crystal	symmetry	method	result
lanthanum molybdenum oxide (La₅Mo₄O₁₆)	P1	r²SCAN+U	average partial charge on lanthanum by Bader partitioning 2.20 e; average partial charge on molybdenum by Bader partitioning 2.32 e; average partial charge on oxygen by Bader partitioning -1.27 e
intermetallic VFeRu	P-3m1	r2SCAN meta-GGA	R(450 nm) 59 %; R(550 nm) 59 %; R(633 nm) 57 %; R(650 nm) 57 %
BaPdSn2Ge	I4mm	r2SCAN meta-GGA	density of states at the Fermi level with spin-orbit coupling 0.32 per eV per atom
sodium vanadium oxide (Na₅VO₅)	Pbcm	r2SCAN meta-GGA	volume 13.7 Å^3/atom
Y₅Se₂S₅	C2/m	r2SCAN meta-GGA	bare Drude plasma energy 2.10 eV; lowest bare plasma energy over all polarisations 0.85 eV; lowest volume plasmon energy Ep 1.22 eV; interband absorption edge 1.54 eV; photon-energy span of the clear window above the plasmon 0.32 eV; opaque-surface solar absorptance α_sol 76 %
Mn(SO₄)(OH)·2H₂O	P2₁/c	r²SCAN+U+rVV10	stiffness coefficient c46 7.5 GPa
protactinium bromide (PaBr₁₁)	P-1	r²SCAN+rVV10	elastic shear modulus 4.6 GPa; tensile modulus 12.2 GPa; Poisson ratio 0.32; mass per unit volume 4.33 g cm⁻³; hydrostatic bulk modulus 11.1 GPa; elastic anisotropy index Aᵁ 2.5
barium cerium iodide (BaCeI₄)	C2/c	r²SCAN+U	B/G 1.80; longitudinal sound velocity 2.60 km s⁻¹; sound velocity vT (shear mode) 1.47 km s⁻¹; mean sound speed 1.64 km s⁻¹; Debye temperature θD 140 K; minimum lattice thermal conductivity κ_min 0.25 W/(m K)